Calculated properties

| Crystal | Space group | Functional | Result |
|---|---|---|---|
| Ca4TlPb3 | P4/mmm | r²SCAN | imaginary dielectric function ε2 (interband only) at 3 eV 7.4; imaginary dielectric function ε2 (interband only) at 5 eV 5.7 |
| ScGa3N4 | Cm | r²SCAN | second-order elastic constant C46 -4.4 GPa |
| monoclinic Pt₆PdNb₂ | #12 | r²SCAN | unscreened Drude plasma frequency ħω_p 3.22 eV; minimum Drude plasma frequency over polarization directions 3.00 eV; percentage of solar radiation absorbed by an opaque slab 37 %; visible light transmission (VLT) through a 10 nm film 14 %; hyperbolic window width 0.00 eV; mean ε2 over 800–2500 nm (interband only, no Drude term) 56 |
| half-Heusler BiMgLi | - | r2SCAN+rVV10 | mean net atomic charge of Li from Bader analysis 0.87 e; mean net atomic charge of Mg from Bader analysis 1.52 e; mean net atomic charge of Bi from Bader analysis -2.39 e |
| hexagonal In₅La₄ | #193 | r²SCAN | shortest La–In distance 3.17 angstrom; smallest indium–indium separation d_min 3.37 angstrom; smallest lanthanum–lanthanum separation d_min 3.37 angstrom |
| triclinic PON₃F₂ | #2 | r2SCAN+rVV10 | phosphorus 3p occupation number per atom 1.2; phosphorus 3p band centre (filled states only, valence band top at zero) -6.46 eV; oxygen 2p occupation number per atom 4.9; oxygen 2p band centre (filled states only, valence band top at zero) -1.89 eV; nitrogen 2p occupation number per atom 3.2; nitrogen 2p band centre (filled states only, valence band top at zero) -4.22 eV |
| monoclinic Ge₂Se₃S | #8 | r2SCAN+rVV10 | mean net atomic charge of Ge from Bader analysis 1.14 e; mean net atomic charge of Se from Bader analysis -0.52 e; mean net atomic charge of S from Bader analysis -0.73 e |
| monoclinic VFeSe₂ | #14 | r2SCAN+rVV10 | formation energy per atom -0.66 eV per atom |
| La2PtO4 | Cmce | r²SCAN | lanthanum 5d occupation number per atom 1.2; lanthanum 5d band centre (filled states only, valence band top at zero) -2.86 eV; lanthanum 4f occupation number per atom 0.2; lanthanum 4f band centre (filled states only, valence band top at zero) -1.92 eV; platinum 5d occupation number per atom 8.3; platinum 5d band centre (filled states only, valence band top at zero) -2.53 eV |
| cubic Mn₂₃Tb₆ | #225 | r²SCAN | formation energy per atom -0.10 eV per atom |
| monoclinic Mn₂SO₆H₂ | #15 | r2SCAN+U | largest on-site spin moment (sphere-integrated) 4.21 μ_B; E(best non-AM order) − E(best AM order) -1.1 meV per magnetic atom |
| orthorhombic TaSn₂MnO₈ | #65 | r2SCAN+U | magnetic moment per atom 0.00 μB per atom |
| orthorhombic InHg₂Cl | #63 | r2SCAN+rVV10 | 5d-projected local density of states at the Fermi level per eV per mercury atom 0.003; 5s-projected local density of states at the Fermi level per eV per indium atom 0.019; 5p-projected local density of states at the Fermi level per eV per indium atom 0.075; 3p-projected local density of states at the Fermi level per eV per chlorine atom 0.021 |
| Cu3Co(PO4)4 | Pm | r2SCAN+U | copper 3d occupation number per atom 9.0; copper 3d band centre (filled states only, valence band top at zero) -2.79 eV; cobalt 3d occupation number per atom 6.8; cobalt 3d band centre (filled states only, valence band top at zero) -5.06 eV; phosphorus 3p occupation number per atom 1.0; phosphorus 3p band centre (filled states only, valence band top at zero) -5.40 eV |
| monoclinic Ta₂K₃S₁₁ | #15 | r2SCAN+rVV10 shifted to the HSE06 gap | zero-frequency electronic refractive index 2.27; clamped-ion dielectric permittivity ε(∞) 5.16; real part of the complex refractive index at 589 nm 2.43; optical birefringence (λ → ∞) 0.111; Δn(589 nm) 0.161; threshold energy for direct absorption of 1 per micrometer 2.63 eV |
| monoclinic VSrF₄ | #15 | HSE | calculated electronic band gap 3.70 eV |
| tetragonal Al₃Co₄Ti | #139 | r²SCAN | ωp 3.90 eV; root-mean-square Fermi velocity 5.21 ×10⁵ m/s; product of electrical resistivity ρ and carrier mean free path λ 17.3 ×10⁻¹⁶ Ω m²; ħω_p,min 0.77 eV; maximum plasma frequency 4.74 eV; ρ0λ along the best axis 11.7 ×10⁻¹⁶ Ω m² |
| ZrAs | Fm-3m | r²SCAN | Bader volume averaged over Zr sites 14.5 Å3; Bader volume averaged over As sites 26.2 Å3 |
| monoclinic N₂H₇GaF₄ | #12 | r2SCAN+rVV10 | CBM effective mass 0.51 m_0 |
| monoclinic PuCs₃Cl₇ | #8 | r2SCAN+rVV10 | effective mass of holes at an angle of 3° to [101] 5.4 m_0; hole effective mass along the b axis 24 m_0; effective mass of holes at an angle of 3° to [101̄] 44 m_0 |
| Cs2Be3S4 | Ibam | r²SCAN | calculated electronic band gap 3.42 eV |
| CaV4O10 | Pmm2 | r2SCAN+U | effective mass of holes in the a direction 3.9 m_0; hole effective mass along the b axis 41 m_0 |
| monoclinic V₃AlO₆ | #5 | r2SCAN+U | average volume per atom 10.6 Å³/atom |
| monoclinic PbTe₅O₁₁ | #15 | r²SCAN | mean net atomic charge of Pb from Bader analysis 1.50 e; mean net atomic charge of Te from Bader analysis 2.40 e; mean net atomic charge of O from Bader analysis -1.23 e |
| trigonal TaSrTeO₆ | #163 | r²SCAN | real dielectric function ε1(633 nm) 5.6; ε2 at 633 nm 0.03 |
| orthorhombic Zn₈PdNi₂ | #65 | r²SCAN | volume-normalised absorption cross-section of a small spherical particle in water over 400–700 nm 20 μm²/μm³; volume-normalised absorption cross-section of a small spherical particle in water over 700–1350 nm 3.9 μm²/μm³ |
| hexagonal BiSc₂Sb | #194 | r2SCAN+rVV10 | average volume per atom 26.2 Å³/atom |
| monoclinic VSrHTeO₆ | #14 | r²SCAN | second-order elastic constant C46 -2.4 GPa |
| CaRuPdSi2 | I-4m2 | r²SCAN | main component Vzz of the EFG tensor at Ca -1.80 ×10²¹ V/m²; ηQ(Ca) 0.00; magnitude of CQ(Ca) 1.78 MHz; highest-frequency Ca NQR line 0.381 MHz; main component Vzz of the EFG tensor at Ru -2.36 ×10²¹ V/m²; ηQ(Ru) 0.00 |
| rhombohedral HfPu₃Tl₃Te₈ | #166 | r2SCAN+rVV10 | shortest Hf–Te distance 2.92 angstrom; shortest Pu–Te distance 3.12 angstrom; shortest Tl–Te distance 3.41 angstrom |
| trigonal Y₂H₂IBr₃ | #156 | r2SCAN+rVV10 | formation energy per atom -1.66 eV per atom |
| BaRhPt2In4 | R-3m | r²SCAN | indium 5s occupation number per atom 1.2; band center ε_5s − EF of occupied In states -5.80 eV; indium 5p occupation number per atom 2.2; band center ε_5p − EF of occupied In states -3.22 eV |